{"formula": "gas-phase dissociation GaMe3(thf) → GaMe2(thf) + CH3", "case": "thf: tetrahydrofuran", "xc": "r2SCAN-D4//ωB97X-D3(BJ)", "remark": "not checked against measurements", "bond dissociation energy at 0 K [eV]": 3.13}
{"formula": "gas-phase dissociation SnCl2(PMe3) → SnCl2 + PMe3", "xc": "CCSD(T)//ωB97X-D3(BJ)", "remark": "not checked against measurements", "bond dissociation energy at 0 K [eV]": 1.08}
{"formula": "gas-phase dissociation SnMe3(O2CH) → SnMe3 + O2CH", "xc": "CCSD(T)//ωB97X-D3(BJ)", "remark": "not checked against measurements", "bond dissociation energy at 0 K [eV]": 4.45}
{"formula": "gas-phase dissociation CrCp(OH) → CrCp + OH", "xc": "ωB97M-V//ωB97X-D3(BJ)", "remark": "not checked against measurements", "bond dissociation energy at 0 K [eV]": 4.44}
{"formula": "gas-phase dissociation W(CO)5(NMe3) → W(CO)4(NMe3) + CO", "xc": "B2GP-PLYP-D3(BJ)//ωB97X-D3(BJ)", "remark": "not checked against measurements", "bond dissociation energy at 0 K [eV]": 1.80}
{"formula": "the gas-phase dissociation AsMe2(NEtMe) → AsMe(NEtMe) + CH3", "xc": "r2SCAN-D4//ωB97X-D3(BJ)", "remark": "not checked against measurements", "bond dissociation energy at 0 K [eV]": 2.34}
{"formula": "the gas-phase dissociation ScH(iPr)2 → ScH(iPr) + iPr", "xc": "B2GP-PLYP-D3(BJ)//ωB97X-D3(BJ)", "remark": "not checked against measurements", "bond dissociation energy at 0 K [eV]": 2.70}
{"formula": "the gas-phase dissociation LaEt2(OH) → LaEt2 + OH", "xc": "r2SCAN-D4//ωB97X-D3(BJ)", "remark": "not checked against measurements", "bond dissociation energy at 0 K [eV]": 5.19}
{"formula": "cleavage of the ZrF3(AsH3)–F bond in gas-phase ZrF4(AsH3)", "xc": "CCSD(T)//ωB97X-D3(BJ)", "remark": "not checked against measurements", "bond dissociation energy at 0 K [eV]": 6.80}
{"formula": "gas-phase dissociation Co(acac)(CO) → Co(CO) + acac", "case": "acac: acetylacetonato", "xc": "PBE0-D3(BJ)//ωB97X-D3(BJ)", "remark": "not checked against measurements", "bond dissociation energy at 0 K [eV]": 4.53}
{"formula": "NbCl5(py) → NbCl4(py) + Cl in the gas phase", "case": "py: pyridine", "xc": "ωB97M-V//ωB97X-D3(BJ)", "remark": "not checked against measurements", "bond dissociation energy at 0 K [eV]": 2.79}
{"formula": "gas-phase dissociation W(CO)4(thf) → W(CO)3(thf) + CO", "case": "thf: tetrahydrofuran", "xc": "r2SCAN-D4//ωB97X-D3(BJ)", "remark": "not checked against measurements", "bond dissociation energy at 0 K [eV]": 2.10}
{"formula": "gas-phase dissociation GaMe2(SiCl3) → GaMe(SiCl3) + CH3", "xc": "CCSD(T)//ωB97X-D3(BJ)", "remark": "not checked against measurements", "bond dissociation energy at 0 K [eV]": 3.21}
{"formula": "the gas-phase dissociation Zr(OMe)4(OMe2) → Zr(OMe)3(OMe2) + OCH3", "xc": "B2GP-PLYP-D3(BJ)//ωB97X-D3(BJ)", "remark": "not checked against measurements", "bond dissociation energy at 0 K [eV]": 4.93}
{"formula": "gas-phase dissociation VCpF → VCp + F", "xc": "r2SCAN-D4//ωB97X-D3(BJ)", "remark": "not checked against measurements", "bond dissociation energy at 0 K [eV]": 6.69}